Calculated properties

α-cristobalite SiO2(101) with 4.9 single silanols per nm², etch step (*CH2)(*O)2SiF + HF(g) + H2O(g) → (*CH2)(*O)SiF2 + *OH + H2O(g) (HF breaking the Si-O back bond, with H2O as the proton's relay; CH2 in place of one of the site's O neighbours), 1.63 nm² cell by transition-state theory on rev-vdW-DF2//r²SCAN+rVV10 (remark: r2SCAN+rVV10 missed its lab check on barriers; the products lie above the transition state) => log10 of the rate constant of crossing the barrier in s⁻¹ (from the adsorbed state, 25 °C) -11.7, log10 of the rate constant of crossing the barrier in s⁻¹ (from the adsorbed state, 250 °C) -2.1, log10 of the rate constant of crossing the barrier in s⁻¹ (from the adsorbed state, 600 °C) 3.0
Si(100)-(2×1):H (one H per dimer atom), reaction Si-H* + SiHCl3 → Si-Cl* + SiH2Cl2 (ligand's swap with surface hydrogen), 1.18 nm² cell by transition-state theory on HSE06-D3(BJ)//r²SCAN+rVV10 with a CCSD(T) cluster correction (remark: not checked against measurements) => log10 of the rate constant of crossing the barrier in s⁻¹ (from the adsorbed state, 300 °C) -3.5, log10 of the rate constant of crossing the barrier in s⁻¹ (from the adsorbed state, 400 °C) -1.1
clean Si(001)-(2×1) under −1.5% biaxial strain, reaction Ge (adatom) + Si (top layer) → Ge (top layer) + Si (adatom) (an adatom's exchange into the top layer), 2.29 nm² cell by transition-state theory on rev-vdW-DF2//r²SCAN+rVV10 (remark: not checked against measurements; a bare dimer is flat rather than buckled in some state; a spin crossing wasn't calculated; its electronic state is in doubt) => log10 of the rate constant of crossing the barrier in s⁻¹ (400 °C) 4.1, log10 of the rate constant of crossing the barrier in s⁻¹ (600 °C) 6.2, log10 of the rate constant of crossing the barrier in s⁻¹ (800 °C) 7.5, log10 of the rate constant of crossing the barrier in s⁻¹ (1000 °C) 8.4